Computed values

| Crystal | System | Functional | Transition-state interatomic distance of the Sb–As bond made in the reaction [angstrom] | Transition-state interatomic distance of the C–As bond made in the reaction [angstrom] | R(Sb-C) in the transition-state geometry, bond broken [angstrom] | νi(TS), lower bound [cm⁻¹] |
|---|---|---|---|---|---|---|
| GaAs(111)B-2×2 free of foreign adsorbates | reaction Sb(CH3)3(g) → Sb(CH3)2* + CH3* (dissociative adsorption) at two atoms of one trimer (bare As and bare As), surface supercell of 1.66 nm² | r2SCAN+rVV10 | 3.65 | 2.39 | 2.93 | 421 |